When copper dichromate (space group C2) (element: Cu) is calculated with PBEsol+U+V (U and V by linear response), the largest moment of an atom by PBEsol+U+V is 0.76 μB.